When Cs2CdO2 [Ibam] is calculated with HSE06, the theoretical electronic band gap is 2.9 eV.
When Cs<sub>2</sub>TeS<sub>2</sub> [Cmc2<sub>1</sub>] is calculated with DD-RSH-CAM with spin-orbit coupling, the theoretical electronic band gap is 2.8 eV.
We ran DD-r²SCANH with spin-orbit coupling on TlAgTe [Pnma] and found that its theoretical electronic band gap is 0.9 eV.
We ran r²SCAN+rVV10 on BaPbGeI<sub>4</sub> [P2/m] and found that its theoretical electronic band gap is 0.0 eV.
When Ba<sub>2</sub>MnCd<sub>3</sub>As<sub>4</sub> [P2<sub>1</sub>/m] is calculated with r²SCAN+rVV10, the theoretical electronic band gap is 0.9 eV.
We ran r2SCAN on Ti<sub>3</sub>Tc<sub>2</sub>H<sub>2</sub> [I4/mmm] and found that its theoretical electronic band gap is 0.0 eV.
We ran r²SCAN+rVV10 on Mo2S3 [P21/m] and found that its theoretical electronic band gap is 0.0 eV.
We ran r2SCAN on In<sub>2</sub>Ta<sub>3</sub>S<sub>6</sub> [Amm2] and found that its theoretical electronic band gap is 0.0 eV.
We ran HSE06 on PtHf2Se4S2 [P-3m1] and found that its theoretical electronic band gap is 1.0 eV.
We ran r2SCAN on KBaCoH6 [F-43m] and found that its theoretical electronic band gap is 2.3 eV.
When KAlMo2O8 [P-3m1] is calculated with HSE06, the theoretical electronic band gap is 5.4 eV.
When Tl4MoO5 [I4] is calculated with DD-r²SCANH with spin-orbit coupling, the theoretical electronic band gap is 3.0 eV.
We ran HSE06 on SbPSe<sub>3</sub> [R3m] and found that its theoretical electronic band gap is 0.7 eV.
We ran HSE06 on RbAg<sub>3</sub>Nb<sub>4</sub>O<sub>12</sub> [C2/m] and found that its theoretical electronic band gap is 3.3 eV.
We ran r²SCAN+rVV10 on CsCu<sub>6</sub>P<sub>2</sub> [P4/mmm] and found that its theoretical electronic band gap is 0.0 eV.
We ran GW (G0W0 from r²SCAN) on calcium nitride fluoride [R-3m] and found that its theoretical electronic band gap is 3.6 eV.
When NbSe<sub>2</sub>Cl<sub>2</sub> [C2/m] is calculated with HSE06, the theoretical electronic band gap is 2.1 eV.
When Na<sub>5</sub>NbO<sub>5</sub> [C2/c] is calculated with r2SCAN, the theoretical electronic band gap is 3.1 eV.
We ran r2SCAN on aluminum niobate [P2/c] and found that its theoretical electronic band gap is 3.7 eV.
When LiNb<sub>2</sub>S<sub>4</sub> [R-3m] is calculated with r²SCAN+rVV10, the theoretical electronic band gap is 0.0 eV.
We ran HSE06 on Hg<sub>2</sub>SbF<sub>7</sub> [C2/m] and found that its theoretical electronic band gap is 2.7 eV.
When magnesium thiogallate [I-4] is calculated with HSE06, the theoretical electronic band gap is 4.0 eV.
When SnIBr [Pnma] is calculated with HSE06, the theoretical electronic band gap is 3.0 eV.
When Li<sub>2</sub>AuSb [P6<sub>3</sub>/mmc] is calculated with r²SCAN+rVV10, the theoretical electronic band gap is 0.0 eV.